We ran N12 on Sr2SH2 (I4/mmm) and found that its ΔHf is -0.93 eV per atom.
We ran MACE-MPA-0 (machine-learned potential) on YTaN2O (Pmc2_1) (remark: without LO-TO splitting) and found that its ω_max(Γ) is 829 cm-1.
When ScGaAlN3 (I4mm) (+4.5% biaxial strain parallel to (110), zero out-of-plane strain) is calculated with DFT (PBEsol), the energy difference ΔE with respect to the unstrained lattice is 53.92 meV per atom and the mean in-plane stress (negative in compression) is 17.22 GPa.
We ran evGW0@PBEsol on YSeO3F (P2_1/m) (uniaxial ε_[100] = +1.5%, ε⊥ = 0) and found that its calculated direct band gap is 6.930 eV.
When Ga2AlSb2As (Imm2) is calculated with PET-OMat-S (machine-learned potential), the frequency of the lowest Γ-point optical mode (negative values denote imaginary frequencies) is 56.84 cm-1, the directionally averaged lattice thermal conductivity κL at 300 K is 20.51 W m-1 K-1 and the mean κ_lat of the monoisotopic crystal at T = 300 K is 20.81 W m-1 K-1.
When Mg2In (Pmmn) is calculated with MACE-MPA-0 (machine-learned potential), the ΔHf is -0.08 eV per atom.
We ran rVV10 on TiZr2Zn3 (P4/mmm) and found that its N(E) within ~0.4 eV of EF is 0.645 states/eV per atom.
We ran DSH on BaCaPBr (R-3m) and found that its calculated Eg is 3.51 eV.
We ran DFT (PBEsol) on YScSb2O8 (I-4m2) and found that its hole effective mass (harmonic mean over directions) is 1.696 mₑ, its shear modulus (VRH average) is 45.84 GPa, its modulus of elasticity (Hill average) is 123.7 GPa, its elastic stiffness coefficient c11 is 218.0 GPa, its elastic stiffness coefficient c12 is 67.49 GPa and its elastic stiffness coefficient c13 is 98.45 GPa.
When TiMo2TaSi4 (Pmm2) (uniaxially strained by -1.5% along [010]) is calculated with PET-OMAD-S (machine-learned potential), the frequency of the lowest Γ-point optical mode (negative values denote imaginary frequencies) is 69.55 cm-1.
We ran HSE06 hybrid DFT on Cs2AuAlH6 (Cm) (remark: without LO-TO splitting) and found that its ω_max(Γ) is 2060 cm-1.
When L12 Fe3Pt (-1.2% (110) biaxial strain) is calculated with HSE06 hybrid DFT, the frequency of the lowest Γ-point optical mode (negative values denote imaginary frequencies) is 98.19 cm-1.
When cadmium carbodiimide (R-3m) (-0.5% (0001) biaxial strain) is calculated with DFT (PBEsol), the static relative permittivity is 12.0.
When AuInAg2 (P4/mmm) is calculated with DFT (PBEsol), the calculated Eg is 0.00 eV.
When Zn3STeSe (Cc) is calculated with HSE06 hybrid DFT (remark: doubtful: it includes the strain energy of another functional's geometry), the mixing energy relative to Zn3SSe2 and Zn3STe2 in the Cc structure is 8.749 meV per atom.
When ordered AlP0.5As0.5 (R3m) is calculated with GFN1-xTB (tight binding), the mean atomic volume is 21.4 A^3/atom.